DFT results

Task: estimate the TM result for a Co3 Ni1(100) slab in Pmmn (11.9 Å thick layer).
Answer: WF 5.07 eV

Q: What does r2SCAN+rVV10 give for a Co1 Ga2(001) slab in Cmcm (6.9 Å thick layer)?
A: The WF is 4.56 eV.

Task: estimate the r2SCAN+SOC result for a Rh3 Y2 Zr1(10$\bar{1}$0) slab in P$\bar{3}$m1 (16.3 Å thick layer).
Answer: WF 2.92 eV

Q: What does MS0 give for the (10-10) surface of Pd6Ge2Sb in P-62m (18.5 Å film)?
A: The WF is 4.58 eV.

Q: What does vdW-DF-cx give for an Ir1 La1 Rh1 Sb2(100) slab in P4/nmm (6.8 Å thick layer)?
A: The WF is 3.89 eV.

Q: What does DFT-HSE06 give for the (001) surface of YNiAu in P21/c (6.8 Å film)?
A: The WF is 3.76 eV.

Task: estimate the rMS-RPBEl result for the (11-20) surface of RbNaTeBr6 in P312 (3.7 Å film).
Answer: WF 5.87 eV

Task: estimate the DFT-HSE06 result for a Ga2 Os1(001) slab in Fddd (8.7 Å thick layer) (remark: doubtful: the k-mesh, or the interpolation on it, may be too coarse).
Answer: WF 4.46 eV

Task: estimate the DFT-PBEsol result for a slab model of the (100) surface of Fe1 Ni1 Pt1 (thickness t ≈ 8 Å (ordered-cell indices), Mn substitution at the outermost Fe sites).
Answer: WF 5.02 eV

Q: What does DFT-HSE06 give for a Cu1 In1 Ni2(100) slab in I$\bar{4}$m2 (3.7 Å thick layer)?
A: The WF is 4.38 eV.

Q: What does DFT-PBEsol give for the (100) surface of Au4In2SnSb in I4/mmm (5.6 Å film)?
A: The WF is 4.49 eV.

Q: What does DFT-PBEsol give for a Ba1 Ir2 Sn2(100) slab in P4/nmm (6.8 Å thick layer)?
A: The WF is 3.57 eV.

Task: estimate the DFT-HSE06 result for a Hf2 Rh3 Zr3(100) slab in Immm (8.5 Å thick layer).
Answer: WF 3.74 eV

Task: estimate the DFT-r2SCAN result for a Cu4 Pd1(010) slab in C2/m (3.7 Å thick layer) (remark: doubtful).
Answer: WF 4.78 eV

Q: What does v2-sregTM give for a Sn5 Te6(110) slab in C2/m (6.2 Å thick layer)?
A: The WF is 4.61 eV.

Task: estimate the HISS+SOC result for the (110) surface of MoPtPdNi in P4mm (7.7 Å film).
Answer: WF 4.72 eV

Q: What does DFT-HSE06 give for the (10-10) surface of Pd2Au3CuSn6 in P-3m1 (10.9 Å film)?
A: The WF is 4.33 eV.

Task: estimate the GAM result for a N1 Ta3 Zn2(001) slab in P4$_1$32 (6.9 Å thick layer).
Answer: WF 3.92 eV

Q: What does DFT-PBEsol give for an As2 Rh2 Sr1(001) slab in P2$_1$/c (4.2 Å thick layer)?
A: The WF is 4.64 eV.

Q: What does DFT-PBEsol give for the (11-20) surface of Pt2Al3 in P-3m1 (4.2 Å film)?
A: The WF is 4.84 eV.

Q: What does DFT-r2SCAN give for an Au2 Ca1 Si2(100) slab in I4/mmm (8.6 Å thick layer)?
A: The WF is 4.21 eV.

Task: estimate the HSE03 result for the (100) surface of La2Cu2O5 in Pbam (8.1 Å film).
Answer: WF 3.55 eV

Q: What does optB88-vdW give for an As1 C2 Hf4 S1(11$\bar{2}$0) slab in P$\bar{6}$m2 (8.4 Å thick layer)?
A: The WF is 3.89 eV.

Task: estimate the DFT-r2SCAN result for a Nb1 Ru2 Ti1(110) slab in P4/mmm (6.5 Å thick layer).
Answer: WF 4.55 eV